## Pt6Si5 (space group P21/m)
r2SCAN results
volume: 15.3 Å³/atom

## orthorhombic ZnBe2Te3 (space group Imm2, No. 44)
r2SCAN results
volume: 24.5 Å³/atom

## rhombohedral Y4Ti3SnO14 (space group R-3m, No. 166)
r2SCAN+U results
volume: 12.0 Å³/atom

## orthorhombic ordered Mg0.4Cd0.2Zn0.4Se (space group Imm2, No. 44)
r2SCAN+rVV10 results
volume: 25.0 Å³/atom